PBE+D3(BJ) run on LiH4N3C3O4 [P-1, No. 2] finished: mass density = 1.844 g/cm3, mean nearest-neighbor separation = 1.206 angstrom, lattice parameter a = 3.406 angstrom, b-axis length = 9.020 angstrom, c = 9.030 angstrom, mean bond length at the Li site for 11-fold coordination = 2.433 angstrom
PBE run on MoP4 [C2/c, No. 15], (001) surface, slab thickness = 5.4 Å finished: work function φ = 4.97 eV
PBE+D3(BJ) run on WMo3S6Se2 [P3m1, No. 156], neutral missing sulfur atom (v_S) (site 3 of 6), vs. pure elements, 36 atoms/cell finished: formation energy = 3.56 eV
PBEsol run on PtSn, (10-10)-oriented film, roughly 7 Å in thickness, outermost Sn sites occupied by Ge finished: mean nearest-neighbor separation = 2.577 angstrom, thickness excluding van der Waals radii = 4.711 angstrom, nearest-neighbour distance from a substitution site to the rest of the slab = 2.541 angstrom
r2SCAN+D3(BJ)-ATM run on MgZn3S3Te [P3m1, No. 156] finished: calculated largest gap near E_F = 0.869 eV, calculated energy gap between occupied and unoccupied states = 0.869 eV
PBEsol run on Na2ClBr [R-3m, No. 166] finished: calculated largest gap near E_F = 4.023 eV, calculated energy gap between occupied and unoccupied states = 4.023 eV
HSE06@PBE run on NaYO2 [R-3m, No. 166], (11-20) surface, slab thickness = 3.4 Å finished: EA = 1.52 eV
PBEsol run on alpha-quartz SiO2, (0001) surface, slab thickness = 9.1 Å finished: valence band maximum below the vacuum level = 8.40 eV [observed: SiO2 (amorphous): ionisation energy = 9.4 eV]